r2SCAN+rVV10 run on CsK2MoS4 [Fmm2, No. 42] finished: average QTAIM charge of Cs = 0.79 e, average QTAIM charge of K = 0.82 e, average QTAIM charge of Mo = 1.55 e, average QTAIM charge of S = -1.00 e
DFT-r2SCAN run on TaPd4Pt [C2/m] finished: average QTAIM charge of Ta = 1.65 e, average QTAIM charge of Pd = -0.28 e, average QTAIM charge of Pt = -0.53 e
DFT-r2SCAN run on TbNi2B2C [I4/mmm] finished: average QTAIM charge of Tb = 1.75 e, average QTAIM charge of Ni = -0.13 e, average QTAIM charge of B = 0.48 e, average QTAIM charge of C = -2.46 e
DFT-r2SCAN run on LaNi2Ga4 [Pnma, No. 62] finished: average QTAIM charge of La = 1.48 e, average QTAIM charge of Ni = -0.65 e, average QTAIM charge of Ga = -0.04 e